We ran r2SCAN meta-GGA on the (310) surface of MnCo (space group Pm-3m) and found that its surface energy is 2.3 J m⁻². We ran r²SCAN+rVV10 with HSE06 band edges on tetragonal Ba2CaWO6(101)/hexagonal WSe2(0001) and found that its VBO (Ba2CaWO6 relative to WSe2) is 0.532 eV and its CBO (Ba2CaWO6 relative to WSe2) is 3.36 eV. We ran r²SCAN+rVV10 on zinc-blende BeTe(110) on a tetragonal CdGeAs2(100) substrate and found that its ideal work of separation is 0.432 J m⁻², its minimum interfacial distance is 2.13 Å and its interface dipole potential step ΔV is -0.124 eV. We ran r2SCAN meta-GGA on Si(001) contacted by TiC and found that its interfacial energy γ is 1.01 J m⁻². When Ag in Ni at 900 K is calculated with r2SCAN meta-GGA, the ΔG_seg (bulk → GB) is -0.597 eV, the solute segregation energy at the strongest trapping site is -0.917 eV and the excess volume per solute atom is 6.73 Å³. We ran r2SCAN meta-GGA on the (101) surface of LiNi4Cd8 (space group I4/mmm) (no spin) and found that its surface energy is 1.0 J m⁻². We ran r²SCAN+rVV10 with HSE06 band edges on orthorhombic Sc2Se3(001)/orthorhombic YAlO3(100), lattice match 2 and found that its VBO (Sc2Se3 relative to YAlO3) is 2.62 eV and its CBO (Sc2Se3 relative to YAlO3) is -3.48 eV. We ran r2SCAN meta-GGA on trigonal Ir2Rh7 (space group P-31m) and found that its magnetic moment is 0.0 Bohr magnetons per atom. When YSi on SiGe(110) is calculated with r²SCAN with HSE06 band edges, the Schottky barrier Φn is 0.707 eV and the Schottky barrier Φp is 0.327 eV. When pyrochlore Gd2Sn2O7(110)/cubic AlP(110) is calculated with r²SCAN+rVV10 with HSE06 band edges (remark: 4f levels left out), the VBO (Gd2Sn2O7 relative to AlP) is -3.14 eV and the CBO (Gd2Sn2O7 relative to AlP) is -0.852 eV. We ran r²SCAN+rVV10 with HSE06 band edges on tetragonal LaOCl(001)/cubic BaO(100) and found that its VBO (LaOCl relative to BaO) is -3.76 eV and its CBO (LaOCl relative to BaO) is -1.38 eV. When the PbHfO3/PbZr0.75Hf0.25O3 heterojunction, coherently strained to (001)-oriented SrZr0.75Ti0.25O3 is calculated with a dielectric-dependent hybrid + SOC, the VBO (PbHfO3 relative to PbZr0.75Hf0.25O3) is -0.0340 eV, the calculated energy gap of PbHfO3 is 3.50 eV and the calculated energy gap of PbZr0.75Hf0.25O3 is 3.44 eV. We ran r²SCAN+rVV10 on tetragonal Ca2ZnN2(001) on a hexagonal CdSe(10-10) substrate and found that its ideal work of separation is 0.844 J m⁻², its minimum interfacial distance is 2.19 Å and its interface dipole potential step ΔV is -2.63 eV. We ran r²SCAN+rVV10 on Cmcm ScGe(010) on Pnma MoO3(100) and found that its minimum interfacial distance is 2.07 Å and its interface dipole potential step ΔV is -3.74 eV. When fcc Pt(100) on a monoclinic AlNbO4(001) substrate is calculated with r²SCAN+rVV10, the minimum interfacial distance is 2.18 Å and the interface dipole potential step ΔV is 1.45 eV. When tetragonal Pb2ZrTiO6(100) [perovskite (110)] on a tetragonal CdSiAs2(110) substrate is calculated with r²SCAN+rVV10, the ideal work of separation is 1.03 J m⁻², the minimum interfacial distance is 1.65 Å and the interface dipole potential step ΔV is -1.70 eV. When marcasite-type OsSb2(110)/trigonal SnS2(0001) is calculated with r²SCAN+rVV10 with HSE06 band edges, the VBO (OsSb2 relative to SnS2) is 1.16 eV and the CBO (OsSb2 relative to SnS2) is -0.237 eV. When tetragonal V3B2(100) on a tetragonal Ga2AsP(100) [zincblende (110)] substrate is calculated with r²SCAN+rVV10, the minimum interfacial distance is 1.91 Å and the interface dipole potential step ΔV is -0.935 eV. When the bixbyite-type Y2O3(110)/Ag(001) interface is calculated with r²SCAN+rVV10, the interfacial distance is 2.37 Å. We ran r²SCAN+rVV10 on fcc Au(110) on a monoclinic MgMoO4(110) substrate (remark: this method failed a lab check: work of separation) and found that its ideal work of separation is 0.524 J m⁻². When orthorhombic Si2CN4(100)/cubic BaTe(100) is calculated with r²SCAN+rVV10 with HSE06 band edges, the VBO (Si2CN4 relative to BaTe) is -2.02 eV and the CBO (Si2CN4 relative to BaTe) is 1.70 eV. When cubic Ca(111) on a hexagonal BaAgSb(10-10) substrate is calculated with r²SCAN+rVV10, the minimum interfacial distance is 2.81 Å and the interface dipole potential step ΔV is -0.292 eV. When Fm-3m Ir(110) on C2/m Zn2V2O7(021) is calculated with r²SCAN+rVV10 (remark: this method failed a lab check: work of separation), the ideal work of separation is 1.87 J m⁻². When the KSbO3/KNb0.75Sb0.25O3 heterojunction, coherently strained to (001)-oriented SrTiO3 is calculated with a dielectric-dependent hybrid + SOC, the VBO (KSbO3 relative to KNb0.75Sb0.25O3) is -0.104 eV, the calculated energy gap of KSbO3 is 1.44 eV and the calculated energy gap of KNb0.75Sb0.25O3 is 3.34 eV.